Computed values

PdAg3Au3In5 (P3m1) | LDA | mean density of states in a window of roughly ±0.4 eV centred on EF: 0.388 states/eV per atom
NiPtTe10 (C2/m) | PBEsol+DMFT | largest lasting magnetic moment of any d shell in the paramagnetic regime: 0.110 Bohr magnetons | largest instantaneous d-electron local moment: 1.019 Bohr magnetons | quasiparticle mass enhancement: 1.065